First-principles data

dimerized Si(100)-(2×1) surface saturated with one H atom per dimer atom, SiH3(NSi2H6) adsorbed, 1.18 nm² cell | transition-state theory on optB88-vdW//r2SCAN+rVV10 (remark: not checked against measurements) | log10(k_des/s⁻¹) for molecular desorption at 150 °C 11.3 | log10(k_des/s⁻¹) for molecular desorption at 250 °C 12.4
amorphous SiO2 with 4.1 OH per nm², bis(2,4-dimethylpentadienyl)ruthenium adsorbed on a full inhibitor layer of (dimethylamino)trimethylsilane (bound by SiMe3(NMe2) + H* → SiC3H9* + C2H7N; 2.8 per nm²), less one molecule per cell,, 1.45 nm² cell | transition-state theory on rev-vdW-DF2//r2SCAN+rVV10 (remark: not checked against measurements; one patch of a glass that a learned potential made; the slab has a lower form; with estimated vibrations) | log10(k_des/s⁻¹) for molecular desorption at 150 °C 12.1
TiN(100) (clean surface), (1-ethyl-1,4-cyclohexadiene)(ethylbenzene)ruthenium adsorbed on a full inhibitor layer of butylphosphonic acid (bound by BuPO3H2 → PC4H10O3* + ½ H2; 5.6 per nm²), 1.78 nm² cell | transition-state theory on optB88-vdW//r2SCAN+rVV10 (remark: not checked against measurements; its electronic state is in doubt; with estimated vibrations) | log10(k_des/s⁻¹) for molecular desorption at 150 °C 12.1
amorphous Si3N4 with 4.3 NH2 and 4.3 NH per nm², tricarbonyl(trimethylenemethane)ruthenium adsorbed on a full inhibitor layer of acetylacetone (enol) (bound by Hacac + NH2* → C5H7O2* + NH3; 3.4 per nm²), 1.16 nm² cell | transition-state theory on optB88-vdW//r2SCAN+rVV10 (remark: not checked against measurements; one patch of a glass that a learned potential made; the slab has a lower form; with estimated vibrations) | log10(k_des/s⁻¹) for molecular desorption at 150 °C 11.3 | log10(k_des/s⁻¹) for molecular desorption at 250 °C 12.5
bare Mo(110), tetrakis(dimethylamido)molybdenum adsorbed on a full inhibitor layer of aniline (bound by aniline → C6H6N* + ½ H2; 2.6 per nm²), 1.54 nm² cell | transition-state theory on rev-vdW-DF2//r2SCAN+rVV10 (remark: not checked against measurements; with estimated vibrations) | log10(k_des/s⁻¹) for molecular desorption at 150 °C 12.0
amorphous HfO2 with 6.7 OH per 100 Å² of surface, (cyclopentadienyl)tris(dimethylamido)hafnium adsorbed on a full inhibitor layer of pivalic acid (bound by tBuCOOH + OH* → C5H9O2* + H2O; 3.3 per nm²), 1.19 nm² cell | transition-state theory on optB88-vdW//r2SCAN+rVV10 (remark: not checked against measurements; one patch of a glass that a learned potential made; with estimated vibrations) | log10(k_des/s⁻¹) for molecular desorption at 150 °C 9.3 | log10(k_des/s⁻¹) for molecular desorption at 250 °C 11.2 | log10(k_des/s⁻¹) for molecular desorption at 350 °C 12.4
pristine W(110), (cyclopentadienyl)tris(dimethylamido)hafnium adsorbed on a full inhibitor layer of 1-hexyne (bound by BuCCH → C6H9* + ½ H2; 5.4 per nm²), 1.48 nm² cell | transition-state theory on r2SCAN+rVV10 (remark: not checked against measurements; with estimated vibrations) | log10(k_des/s⁻¹) for molecular desorption at 150 °C 12.8
bare Cu(111), trichloro(cyclopentadienyl)hafnium adsorbed on a full inhibitor layer of aniline (bound by aniline → C6H6N* + ½ H2; 5.4 per nm²), 1.48 nm² cell | transition-state theory on optB88-vdW//r2SCAN+rVV10 (remark: not checked against measurements; with estimated vibrations) | log10(k_des/s⁻¹) for molecular desorption at 150 °C 11.9
pristine Ru(0001), inhibitor layer of pyridine (bound by pyridine → pyridine*), 1.57 nm² cell, 0.6 molecules per nm² | transition-state theory on r2SCAN+rVV10 (remark: this method missed its lab check on layers' densities and losses) | log10(k_des/s⁻¹) for molecular desorption at 150 °C -15.9 | log10(k_des/s⁻¹) for molecular desorption at 250 °C -9.4 | log10(k_des/s⁻¹) for molecular desorption at 350 °C -5.1 | log10(k_des/s⁻¹) for molecular desorption at 450 °C -1.9
4H-SiC(0001), with one H on each top Si atom, butanethiol adsorbed, 0.98 nm² cell | transition-state theory on HSE06-D3(BJ)//r2SCAN+rVV10 (remark: not checked against measurements; on the hexagonally stacked one of this polytype's two terraces) | log10(k_des/s⁻¹) for molecular desorption at 150 °C 11.8 | log10(k_des/s⁻¹) for molecular desorption at 250 °C 12.7
disordered RuO2 layer on Ru(0001), with 3.8 OH per nm² (a model of ruthenium's native oxide), MoCl5 adsorbed on a full inhibitor layer of (dimethylamino)trimethylsilane (bound by SiMe3(NMe2) + H* → SiC3H9* + C2H7N; 2.5 per nm²), 1.57 nm² cell | transition-state theory on rev-vdW-DF2//r2SCAN+rVV10 (remark: not checked against measurements; its electronic state is in doubt; one patch of a glass that a learned potential made; with estimated vibrations) | log10(k_des/s⁻¹) for molecular desorption at 250 °C 12.4
amorphous Al2O3 with 7.2 OH per nm², H2 adsorbed on a full inhibitor layer of pivalic acid (bound by tBuCOOH + OH* → C5H9O2* + H2O; 3.6 per nm²), 1.11 nm² cell | transition-state theory on ωB97M-V//r2SCAN+rVV10 (remark: r2SCAN+rVV10 missed its lab check on layers' densities and losses; one patch of a glass that a learned potential made; the slab has a lower form) | log10(k_des/s⁻¹) for molecular desorption at 150 °C 12.4 | log10(k_des/s⁻¹) for molecular desorption at 250 °C 12.3 | log10(k_des/s⁻¹) for molecular desorption at 350 °C 12.2 | log10(k_des/s⁻¹) for molecular desorption at 450 °C 12.2
amorphous TiO2 with 4.1 OH per nm², MoO2Cl2 adsorbed on a full inhibitor layer of (dimethylamino)trimethylsilane (bound by SiMe3(NMe2) + H* → SiC3H9* + C2H7N; 3.4 per nm²), 1.46 nm² cell | transition-state theory on optB88-vdW//r2SCAN+rVV10 (remark: not checked against measurements; one patch of a glass that a learned potential made; with estimated vibrations) | log10(k_des/s⁻¹) for molecular desorption at 250 °C 11.9 | log10(k_des/s⁻¹) for molecular desorption at 400 °C 13.0
amorphous Ta2O5 with 4.7 OH per nm², MoCl5 adsorbed on a full inhibitor layer of (dimethylamino)trimethylsilane (bound by SiMe3(NMe2) + H* → SiC3H9* + C2H7N; 3.9 per nm²), less one molecule per cell,, 1.27 nm² cell | transition-state theory on optB88-vdW//r2SCAN+rVV10 (remark: not checked against measurements; one patch of a glass that a learned potential made; the slab has a lower form; with estimated vibrations) | log10(k_des/s⁻¹) for molecular desorption at 250 °C 11.4 | log10(k_des/s⁻¹) for molecular desorption at 400 °C 12.5
hydroxylated ZrO2(-111) in the monoclinic phase, with 4.5 bridging OH/nm², bis(ethylcyclopentadienyl)ruthenium adsorbed on a full inhibitor layer of (dimethylamino)trimethylsilane (bound by SiMe3(NMe2) + H* → SiC3H9* + C2H7N; 3.0 per nm²), 1.33 nm² cell | transition-state theory on r2SCAN+rVV10 (remark: not checked against measurements; with estimated vibrations) | log10(k_des/s⁻¹) for molecular desorption at 150 °C 12.5
pristine Co(0001), tetrakis(dimethylamido)hafnium adsorbed on a full inhibitor layer of acetic acid (bound by AcOH → C2H3O2* + ½ H2; 6.8 per nm²), less one molecule per cell,, 1.47 nm² cell | transition-state theory on optB88-vdW//r2SCAN+rVV10 (remark: not checked against measurements; the inhibitors move aside, over an unknown barrier; with estimated vibrations) | log10(k_des/s⁻¹) for molecular desorption at 150 °C 8.6 | log10(k_des/s⁻¹) for molecular desorption at 250 °C 10.6 | log10(k_des/s⁻¹) for molecular desorption at 350 °C 12.0